DFT results

freestanding (110)-oriented monoclinic ZrO2 (P21/c) thin film with a thickness of 6 cation layers, clean surface by r2SCAN+rVV10 (remark: not checked against measurements) → mean bond length of O bound to 2 cations (at the surface) 1.99 Å, mean Bader charge of O bound to 2 cations (at the surface) -1.25 e, mean bond length of O bound to 3 cations (at the surface) 2.12 Å, mean Bader charge of O bound to 3 cations (at the surface) -1.32 e